rev-vdW-DF2 predicts that Si2H6(ads) → SiH3SiH2(ads) + H(ads) on TaSi2(10-12) (Si termination, Cl precoverage 9.2 nm⁻²) (1.53 nm² cell) (remark: this method missed its lab check on clean surfaces' barriers; the layer has a lower arrangement that the search missed; the surface itself rearranges; counts from the reactant's rearranged layer; the top may be too high, as its layer is in a higher form than the reactant's; may include a further rebuilding of the surface; the layer is metastable; no saddle was found on the path) has an apparent barrier along the proposed path, referenced to the gas-phase reactant of 1.27 eV.